Simulation summary

r²SCAN+rVV10 run on polar o-Hf0.5Zr0.5O2 co-doped on the cation sublattice with Ca (3.12%) and Ta (6.25%), mechanically free, single SQS configuration Zr15Hf14Ta2CaO64, uniform polarization flip, spacer layers turn polar and polar layers turn into spacers (remark: this method missed its lab check; another path to the same state is lower; real films switch at far lower fields) finished: intrinsic coercive field from the maximum slope of the switching path, forward = 15.2 MV/cm, intrinsic coercive field for backward switching, from the steepest slope of the energy path = 13.9 MV/cm